At the LAK ΔSCF on r2SCAN geometries level, the nearest metal to an H on metal at interstitial H (charge -1) in amorphous In-Zn-O with In:Zn = 5:1 (remark: not checked against measurements; a learned potential made the glass; without the cell's charged background, about 0.2 eV higher per unit of positive charge; some sites include a lasting rearrangement of the glass; most sites probably have a lower form) shows an In 3d ⟨ΔEb⟩ over 7 In sites (zero at the mean In binding energy of the film without defects) of -0.25 eV, a lower end of the range of In 3d binding-energy shifts ΔEb at 7 In sites (zero at the In mean of the film without defects) of -0.87 eV, a XPS binding-energy shift of In 3d from the indium average in the defect-free film (highest value among 7 sites where the probed atom is In) of 0.19 eV, a ΔBE(In 3d) vs. the defect-free film's In mean, avg. of the 3 sites bonded to 4 O + 1 H of -0.35 eV and a ΔBE(In 3d) vs. the defect-free film's In mean, avg. of the 4 sites bonded to 5 O + 1 H of -0.17 eV. According to rev-vdW-DF2//r2SCAN+rVV10, the reaction N-H* + MoCl5 → N-MoCl4* + HCl on amorphous Si3N4 with 4.3 F and 4.3 NH per nm² (1.16 nm² cell) (remark: not checked against measurements; its edge-sharing tetrahedra may be unusually reactive; one patch of a glass that a learned potential made; the slab has a lower form) has a reaction energy to the adsorbed products, relative to the separated reactants of -0.74 eV, a reaction energy between isolated reactants and isolated products of -0.35 eV and an energy of desorption of the volatile product of 0.39 eV. At the PBEsol level, ZrO₂ in the polar orthorhombic Pca2_1 phase (stress-free, uniform polarization reversal through the tetragonal structure) (remark: the same calculation in r2SCAN+rVV10 missed its lab check; real films switch at far lower fields) shows an intrinsic coercive field for forward switching, from the steepest slope of the energy path of 10.7 MV/cm and a backward-switching intrinsic Ec, from the steepest gradient of the energy–polarization path of 10.8 MV/cm. According to r2SCAN, Zn-Si co-doped wurtzite GaN with 12.5% Zn and 12.5% Si on the cation sites (σ = 0, single SQS configuration, Ga₃₆Zn₆Si₆N₄₈) (remark: not checked against measurements) has an electromechanical coupling factor kt² of 1.1 %.